Compound  Method  Remark  Binding energy of the complex for neutral pair from neutral constituents (energy cost of separating the pair) [eV]
Nb on W's site beside P on Se's site in free-standing monolayer 2H-WSe2  HSE06  depends on the cell's size; not checked against measurements  -0.05